## YCuTe2O8 (P-1, #2), in the unit cell of YCuW2O8
r²SCAN results
frequency of the lowest Γ-point optical mode (negative values denote imaginary frequencies): -63.69 cm^-1

## famatinite-type Cu3AsSe4
LDA results
frequency of the lowest Γ-point optical mode (negative values denote imaginary frequencies): 63.32 cm^-1

## BaCrF6 (R-3m, #166), -1% biaxial strain parallel to (0001)
r²SCAN results
remark: doubtful: the run may have ended in a false, metastable or unconverged electronic or spin state
frequency of the lowest Γ-point optical mode (negative values denote imaginary frequencies): -647.0 cm^-1

## Y2PtAl3 (R-3m)
BEEF-vdW results
frequency of the lowest Γ-point optical mode (negative values denote imaginary frequencies): 93.98 cm^-1

## MoAl2 (P2/m)
PET-MAD-S 1.6 (machine-learned potential) results
frequency of the lowest Γ-point optical mode (negative values denote imaginary frequencies): 50.08 cm^-1

## ordered Al0.8Ga0.2 (I4/m, #87), in the unit cell of Al4Si
LDA results
frequency of the lowest Γ-point optical mode (negative values denote imaginary frequencies): 146.3 cm^-1

## ScTaP2 (R-3m, #166)
PBEsol results
frequency of the lowest Γ-point optical mode (negative values denote imaginary frequencies): 128.6 cm^-1

## PtAl4 (R-3m), on the lattice of NiAl4
HISS results
frequency of the lowest Γ-point optical mode (negative values denote imaginary frequencies): 101.3 cm^-1

## MgY2GeO6 (R-3, #148)
PBEsol results
frequency of the lowest Γ-point optical mode (negative values denote imaginary frequencies): 82.77 cm^-1

## Cd3Zn2Se4Te (Cm, #8), under 2 GPa
HSE06 results
frequency of the lowest Γ-point optical mode (negative values denote imaginary frequencies): 36.91 cm^-1

## FeRh2In (P4/mmm, #123), -1.5% [100] uniaxial strain
MACE-MPA-0 (machine-learned potential) results
frequency of the lowest Γ-point optical mode (negative values denote imaginary frequencies): 103.4 cm^-1

## In5AlP6 (P-4m2, #115)
GFN1-xTB (tight binding) results
frequency of the lowest Γ-point optical mode (negative values denote imaginary frequencies): 43.19 cm^-1

## GaAl5SbAs5 (P3m1), -4.5% biaxial strain in the (0001) plane, other dimensions held
GFN1-xTB (tight binding) results
frequency of the lowest Γ-point optical mode (negative values denote imaginary frequencies): -51.39 cm^-1

## Y3AsTe2 (P-3m1)
HISS+SOC results
frequency of the lowest Γ-point optical mode (negative values denote imaginary frequencies): 84.15 cm^-1

## Y2NiSi (Amm2, #38), in the unit cell of Y2IrSi
HSE06 results
frequency of the lowest Γ-point optical mode (negative values denote imaginary frequencies): 112.4 cm^-1

## strontium orthostannate (Sr2SnO4) (P2_1/m, #11)
r²SCAN results
frequency of the lowest Γ-point optical mode (negative values denote imaginary frequencies): -60.78 cm^-1
average ε_∞: 3.201
long-wavelength refractive index n_∞ averaged over polarisation directions: 1.789

## yttrium dialuminide (YAl2) (P6/mmm, #191), (0001) in-plane biaxial strain of +2%, no out-of-plane cell relaxation
HSE06 results
frequency of the lowest Γ-point optical mode (negative values denote imaginary frequencies): 155.8 cm^-1

## NaBeBi (P63/mmc)
HSE06 results
frequency of the lowest Γ-point optical mode (negative values denote imaginary frequencies): 36.58 cm^-1

## LiFeF6 (R-3, #148), in the unit cell of LiOsF6
PET-OMat-S (machine-learned potential) results
frequency of the lowest Γ-point optical mode (negative values denote imaginary frequencies): 64.13 cm^-1

## rutile-type ZrO2 (P42/mnm), at 4 GPa
PET-OMat-S (machine-learned potential) results
frequency of the lowest Γ-point optical mode (negative values denote imaginary frequencies): 46.64 cm^-1
average lattice thermal conductivity at 300 K: 15.67 W/(m K)
lattice thermal conductivity perpendicular to the c axis at 300 K: 13.79 W/(m K)
c-axis phonon thermal conductivity κ_ph at T = 300 K: 19.43 W/(m K)
average κ_L at 300 K (isotopically pure): 15.87 W/(m K)
expt.: ZrO2 (phase not stated) at ambient pressure: thermal conductivity 2 W/(m K) (273 to 1473 K), thermal conductivity 2 W/(m K) (typical value)

## tetragonal tungsten trioxide (P4/nmm, #129), +1.5% shear, axes [001] and [110]
vdW-DF3-opt1 results
frequency of the lowest Γ-point optical mode (negative values denote imaginary frequencies): -157.3 cm^-1

## AsPO2F6 (P-1), at 8 GPa
HSE06+D3(BJ) results
frequency of the lowest Γ-point optical mode (negative values denote imaginary frequencies): 64.24 cm^-1

## Mg2Ni3Si Laves phase
PET-OMat-S (machine-learned potential) results
frequency of the lowest Γ-point optical mode (negative values denote imaginary frequencies): 113.9 cm^-1

## MgAcSnBr (R-3m)
vdW-DF2 results
frequency of the lowest Γ-point optical mode (negative values denote imaginary frequencies): 27.70 cm^-1